Simulation summary

Formula & Symmetry & System & Theory & Remark & Result \\
\hline
decomposition of SiH$_2$Cl$_2$* to SiHCl$_2$* + H* over silicon-terminated TaSi$_2$(10-12) with preadsorbed iodine (6.5 atoms/nm²) & - & 1.53 nm² cell & harmonic transition-state theory on optB88-vdW//rev-vdW-DF2 & the same calculation in rev-vdW-DF2 missed its lab check on clean surfaces' barriers; the surface itself rearranges; the layer rearranges into a higher form than its reference, and a lower one may exist; an adsorbed state may be short-lived; the barrier may be too high, as the path starts above the reactants' lowest state; the search may have missed a lower arrangement of the layer & log10 of the backward rate constant in s⁻¹ (300 °C, per site at unit coverages) -3.5 \\
individual Ag adatom at the Au(111) B-step with triangular microfacets & - & - & PBEsol & the same calculation in r2SCAN+rVV10 missed its lab check on metal adatoms & adsorption energy at the step's foot, from the free atom (negative if bound) -3.015 eV \\
TaC & Fm-3m & in tension along [111], other stresses relaxed & r²SCAN & past the first instability in r2SCAN & distance between the Ta-C neighbours that the load stretches most (at 12.5% tensile strain) 2.290 Å; distance between the Ta-C neighbours that the load stretches most (at 15% tensile strain) 2.305 Å; distance between the Ta-C neighbours that the load stretches most (at 17.5% tensile strain) 2.320 Å; distance between the Ta-C neighbours that the load stretches most (at 20% tensile strain) 2.336 Å; distance between the Ta-C neighbours that the load stretches most (at 22.5% tensile strain) 2.353 Å; distance between the Ta-C neighbours that the load stretches most (at 25% tensile strain) 2.370 Å \\
Sc/V co-substituted Pca2₁ HfO$_2$ (Sc on 6.25% of cation sites, V on 6.25% of cation sites) & - & stress-free, one quasi-random Hf28Sc2V2O64 cell & PBEsol & - & mean static permittivity (at fixed strain) 29.1; static permittivity along the long axis a (at fixed strain) 29.9; static permittivity along b (at fixed strain) 28.0; static permittivity along the polar axis c (at fixed strain) 29.5 \\
clean β-Ga$_2$O$_3$(010) surface & - & surface O atom (bonded to 3 Ga; 0.1 Å above the adsorbate-free surface's top heavy atom) beside reacted TaCl5 (split into Cl4Ta (on Ga and O) and Cl (on Ga)), coverage 0.73 per nm² & r2SCAN ΔSCF on r2SCAN+rVV10 geometries & its lab check passed, but had no case like this; the surface is metastable, as it has a lower form; other products may be lower & core-level O 1s binding energy (from the vacuum level of the adsorbate-free surface, calibrated to one measured line) 536.38 eV; core-level O 1s binding-energy shift (relative to the substrate's own line) 0.04 eV; initial-state part of the O 1s shift (relative to the substrate's own line) 0.18 eV; final-state (screening) part of the O 1s shift (relative to the substrate's own line) -0.14 eV \\
GeH$_2$(SiH$_3$)-SiH$_3$ SiGe cluster at the second transition state of aqueous H$_2$O$_2$ oxidation of its Ge-Si bond & - & 2 further explicit waters, etchant at 1 mol/L, multistep oxidation; at this point: Ge-O forms, Ge-Si breaks, O-O breaks and H transfer & B3LYP-D4/C-PCM & - & Ge-Si distance (bond to the leaving group) 2.504 Å; magnitude of the imaginary frequency 501 cm-1; Ge-O distance (forming bond) 2.658 Å; angle between the forming bond and the bond to the leaving group 41 degrees \\
Si & - & substitutional zinc paired with substitutional sulfur, charge +1, spin 1/2, about Cs symmetry, nucleus: Si with 4 Si at 2.36 to 2.37 Å, 3.83 Å from the atom with the most spin, mean of 2 alike & PBEsol on HSE06 geometries & probably depends on the cell's size; the isotropic part lacks core polarization & isotropic ²⁹Si hyperfine coupling a -6.54 MHz; axial ²⁹Si hyperfine coupling b (A∥ = a + 2b) -3.30 MHz \\
bare (1-102)-oriented α-Al$_2$O$_3$ surface & - & etch step *AlCl2 + HCl(g) → *AlCl2-Cl + H (on 1 Cl) (HCl splitting its H-Cl bond; once the site has reacted with 2 HCl), 1.22 nm² cell & rev-vdW-DF2//r2SCAN+rVV10 & not checked against measurements; a lower path may exist; other bonds change too; the product isn't quite the equation's & reverse barrier 0.35 eV \\
amorphous multicomponent oxide with In, Ga and Zn cations in a mole ratio of 1:1:4 & - & O atom (bonded to 1 In, 2 Ga and 1 Zn; 3.49 Å from the defect) at interstitial H (charge -1; as a hydroxyl; nearest metals Ga at 2.5 Å, Zn at 2.6 Å, Zn at 2.6 Å, Zn at 2.9 Å and Ga at 2.9 Å) & r²SCAN & such values missed their lab check; a learned potential made the glass; it may ionize in a larger cell; metals trap two of the electrons, and in HSE06 such forms are almost never as stable as charge +1 & quadrupole coupling C_Q of ¹⁷O 2.66 MHz; field-gradient asymmetry η 0.53 \\
Mo substituting on the Si site at the (211) twin interface in C11b-type WSi$_2$ & - & substituting for Si 1.9 Å from the boundary plane, one solute atom per 0.85 nm² & r²SCAN & not checked against measurements & segregation energy from a substitutional site in bulk WSi2 (negative if bound) -1.55 eV \\
bixbyite In$_2$O$_3$ & Ia-3 & indium vacancy paired with a substitutional gallium impurity at the indium site, on the In site with 6 O neighbours at a mean 2.18 Å and the In site with 6 O neighbours at a mean 2.19 Å, net spin 1 μB at charge -2 and 0 μB at charge -3, in a metastable form at charge -2 & HISS & one charge is never the lowest (negative U); such barriers missed their lab check, and real ones can be far lower & classical capture barrier from the configuration-coordinate curves (electron capture at charge -2) 0.00 eV; Marcus capture barrier (electron capture at charge -2) 0.00 eV \\
amorphous gallium zinc oxide (1:1 Ga:Zn) with one O replaced by F & - & at an O site originally bonded to Ga at 1.79 Å, Zn at 1.90 Å, Zn at 1.95 Å & HISS & a learned potential made the glass; not checked against measurements; one site in one model & Fermi level, counted upwards from the conduction band minimum, at which the ion takes two electrons and parts into a neutral O vacancy and a distant ion (charge +1) -0.44 eV \\
wurtzite AlN with Mg on 18.8% of the cation sites and compensating vacancies on 6.25% of the N sites & - & stress-free, one quasi-random Al39Mg9N45 cell, uniform polarization reversal through the layered hexagonal structure & LDA & not checked against measurements & switching barrier 78.4 meV per formula unit; energy of the reversed state relative to the start, with the dopants left in place 10.9 meV per formula unit \\
aqueous-phase ligand exchange [VO(H$_2$O)$_5$]²⁺ + HPO$_4$²⁻ → [VO(HPO$_4$)(H$_2$O)$_4$] + H$_2$O & - & ligand, in any protonation state: phosphate & r2SCAN-D4/SMD//B3LYP-D4 with no outer waters & the same calculation in ωB97M-V/SMD missed its lab check; the method's mean absolute error on like measurements is 10.1 log units & log10 of the binding constant at 25 °C 22.2 \\
GaAl3P4 & P-43m & Ca on Ga's site, an ordered alloy & HSE06 & not converged with the cell's size; not checked against measurements & emission width at 300 K (electron capture at charge 0) 0.29 eV \\
wurtzite AlN doped with Hf (6.25% of cation sites), charge-compensated by cation vacancies (2.08% of cation sites) & - & (0001) film at +1% biaxial strain, one quasi-random Al44Hf3N48 cell, uniform polarization reversal through the layered hexagonal structure & HSE06 on r2SCAN+rVV10 geometries & - & calculated band gap (at the transition state) 3.93 eV \\